DFT results

Q: What does N12-SX give for a (010) slab of CdHg2S2Se in Cmc2_1 (7.3 Å thick film)?
A: The calculated min. direct gap is 1.803 eV.

Q: What does GLLB-SC give for Mg2Cd2SeTe3 in Amm2?
A: The harmonic average of the effective mass of holes over crystal directions is 0.392 m_e.

Task: estimate the HSE06 result for a (110) slab of Ni3Sn2Sb in Cmcm (17.7 Å thick film) (remark: doubtful: it includes the strain energy of another functional's geometry).
Answer: surface energy per unit area 1.30 J/m^2

Task: estimate the PBEsol result for BaZn2Bi2 in I4/mmm.
Answer: density of electronic states g(E) within roughly 0.4 eV on either side of the Fermi level 0.275 states/eV per atom

Task: estimate the r²SCAN result for neutral antimony on the nitrogen site in Ga4NP2Sb in P3m1 (calculated in a cell of 32 atoms) (remark: doubtful: the result may have an error that comes from the set-up or the analysis).
Answer: average outward displacement of the defect's nearest neighbors 0.483 angstrom

Task: estimate the r²SCAN result for a neutral lithium interstitial defect in Cu4TiTe4 in I-42m (36-site supercell, all Δμ = 0 relative to the elemental phases).
Answer: formation energy -0.35 eV

Q: What does SevenNet-l3i5 (machine-learned potential) give for a (110) slab of CsVCl6 in F-43m (7.1 Å thick film)?
A: The surface energy per unit area is 0.04 J/m^2.

Task: estimate the mTASK result for a lanthanum-for-strontium substitution in SrMgSe2 in R-3m (site fraction 1/7).
Answer: calculated widest gap in the density of states around EF 3.311 eV and calculated E_LUMO − E_HOMO 0.000 eV

Task: estimate the r2SCAN+SOC result for a neutral hydrogen interstitial defect in PbSn4Se5 in C2/m (30-site supercell, all Δμ = 0 relative to the elemental phases) (remark: doubtful: it includes the strain energy of another functional's geometry).
Answer: formation energy 1.26 eV

Experimentally, bulk AgCl (Fm-3m) has a band gap of 3.25 eV.
Task: estimate the HSE12 result for a (11-20) slab of silver chloride in R3m (6.3 Å thick film).
Answer: calculated band gap 3.69 eV

Task: estimate the PBEsol result for TaTi3Co12 in Immm.
Answer: total magnetic moment per atom 0.68 μB per atom

Q: What does PBEsol give for a (100) slab of TiNbMoCo in Imm2 (11.1 Å thick film)?
A: The calculated band gap is 0.00 eV.

Q: What does LDA give for SrCaSb2O2Se3 in Cm?
A: The E_f is -1.72 eV/atom.

Q: What does PBEsol give for a sheet of TiSSe?
A: The calculated E_LUMO − E_HOMO is 0.000 eV.

Q: What does revM11 give for HfZrMoO6 in P1?
A: The total magnetic moment per atom is 0.22 μB per atom.

Task: estimate the r²SCAN result for a (110) slab of MgMnAu2 in P4/mmm (9.1 Å thick film).
Answer: work function 4.26 eV